Computed values

Within r2SCAN+rVV10 on rescaled rev-vdW-DF2 geometries, Cu substituting for one Si atom in the top layer of Si/Ti-terminated Ti5Si3(0001) (remark: the same calculation in rev-vdW-DF2 missed its lab check on pure metals; the slab may have a lower magnetic state) is found to have a substitution energy (Cu taken from solid Cu, Si returned to solid Si) of 2.21 eV and a segregation energy (from the like site 5.1 Å deep, negative if this site is favored) of 0.00 eV.